DFT results

cubic Mg2Sn(110) covered by orthorhombic CoB(210) by r²SCAN+rVV10 (remark: this method failed a lab check: work of separation) -> work of separation W_sep 2.24 J/m²
interface between a-Ca2Y2O5 and 4H-SiC by r²SCAN with hybrid band edges (remark: a learned potential made the glass; this method failed a lab check: barrier for electrons) -> conduction band offset (Ca2Y2O5 relative to 4H-SiC) -0.136 eV
crystalline TaC on amorphous Al2O3 with 2 O/nm² between them by DFT-r2SCAN (remark: a learned potential made the glass; this method failed its lab check) -> metal gate effective work function 4.727 eV
interface between a-Ti0.6Ge0.4O2 and GaN by DFT-r2SCAN (remark: a learned potential made the glass) -> volumetric mass density of the gate dielectric 3.232 g cm⁻³, insulator's high-frequency relative permittivity ε∞ 3.393
Mg3Nb on amorphous HfO2 by DFT-r2SCAN (remark: a learned potential made the glass) -> Φm of the separated electrode 3.405 eV
monoclinic Lu2WO6(001) covered by orthorhombic GdAlO3(100) by r²SCAN+rVV10 -> work of separation W_sep 2.42 J/m², smallest cross-interface atomic separation 1.93 Å, interfacial dipole -0.13 eV
Hf2Ga on a β-Ga2O3(-201) substrate by DFT-r2SCAN -> interfacial energy -2.41 J/m²
Sc5Si3 on Si(111), with segregated Y by DFT-r2SCAN -> interfacial energy 0.31 J/m²